Simulation summary

brookite TiO2 with 1 Ge for Ti in 16 formula units, stress-free by PBEsol (remark: the same calculation in r2SCAN+rVV10 missed its lab check; these methods wrongly put other TiO2 phases below rutile; the brookite cell's phonons weren't tested) -> total-energy difference (this phase minus rutile) -30.5 meV per formula unit
clean (110) surface of molybdenum, F atom (in F5W; bonded to W, and to Mo of the surface; one of 4 alike) of the adsorbed product of the step WF6 → WF5* + F*, coverage 0.89 per nm² by r2SCAN+rVV10 (remark: the product may have lower forms) -> length of the F–W bond 1.98 angstrom, bond length between adsorbate F and surface Mo 2.19 angstrom, height above the topmost non-hydrogen atom of the adsorbate-free surface 2.3 angstrom
non-crystalline Si3N4 with 4.3 surface NH2 and 4.3 surface NH per square nanometer, reaction N-H* + ZrCl4 → N-ZrCl3* + HCl, 1.16 nm² cell by rev-vdW-DF2//r2SCAN+rVV10 (remark: r2SCAN+rVV10 missed its lab check on barriers; an unconfirmed saddle; its edge-sharing tetrahedra may be unusually reactive; one patch of a glass that a learned potential made; the slab has a lower form) -> activation barrier from the adsorbed state 1.07 eV, transition-state energy relative to the separated reactants -0.79 eV
amorphous SiO2 with a surface OH density of 4.1 nm⁻², Co atom (in a molecule with no bond to the surface; bonded to 7 C) of intact adsorbed CoCp(CO)2, coverage 0.69 per nm² by PBEsol ΔSCF on r2SCAN+rVV10 geometries (remark: not checked against measurements; one small patch, and a learned potential made the glass; the surface is metastable, as it has a lower form; less sure for a transition metal in a compound) -> core-level Co 2p3/2 binding-energy shift (relative to Co bonded to 7 C in gaseous CoCp(CO)2) -0.23 eV
gaseous OsF4⁺, quartet, cation of: osmium tetrafluoride by PBE0-D3(BJ)//ωB97X-D3(BJ) (remark: a ground state's spin is unsure) -> Eel(doublet) − Eel(quartet) 0.09 eV
amorphous InGaZnO4 of low density (4.75 g/cm³), O atom (bonded to 1 Ga and 3 Zn; 2.97 Å from the defect) at an O vacancy (charge +2; the missing O was bonded to 1 In, 1 Ga and 1 Zn; nearest metals In at 2.3 Å, Zn at 2.4 Å, Ga at 2.7 Å, Zn at 2.9 Å and Zn at 3.5 Å) by r2SCAN (remark: not checked against measurements; a learned potential made the glass; includes a lasting rearrangement of the glass; without the cell's charged background, about 0.2 eV higher per unit of positive charge; with the core hole its sign may differ) -> O 1s XPS binding energy shift (initial-state approximation) referenced to the mean of all O sites in the defect-free film 0.32 eV, O 1s binding energy shift in the initial-state approximation, relative to the same atom without the defect 0.46 eV
Au in Fm-3m, antimony on a gold site at a coherent twin boundary (CTB) on (111) by RPBE on rescaled r2SCAN geometries (VASP) (remark: not checked against measurements) -> E_seg at the site nearest the fault plane, negative for binding -0.043 eV
SiMe3(NEt2) adsorbed on hydroxylated anatase TiO2(001), with 4.7 terminal OH per nm², coverage 0.78 per nm², intact by r2SCAN+rVV10 (remark: the real surface's reconstruction is left out; at best metastable, as a reacted form is lower in r2SCAN+rVV10) -> Bader charge on the adsorbate (net, positive for electron loss) 0.07 e, ΔE_vac on adsorption -0.38 eV